Computed values

Crystal, Symmetry, Case, Functional, Result
"hydroxylated α-Al2O3(0001), with 15.3 bridging OH per nm²", -, "Al atom (bonded to F and 2 C, and to O of the surface) of intact adsorbed AlMe2F, coverage 0.73 per nm²", r2SCAN on r2SCAN+rVV10 geometries, "Bader charge of Al (ground state) 2.38 e; Bader charge of Al (with the core hole, counting its charge) 2.60 e; adsorbate's gain of Bader electrons with the core hole (which overstates the charge transfer) 0.17"
wurtzite AlN, P63mc, "C on Al's site, charge -1, atom: Al with 4 N at 1.88 to 1.96 Å and 1 C at 2.21 Å, 2.2 Å from the defect", DFT (r2SCAN), Bader charge of Al (ground state) 2.40 e; change in the Bader charge of Al (from the perfect crystal) 0.00 e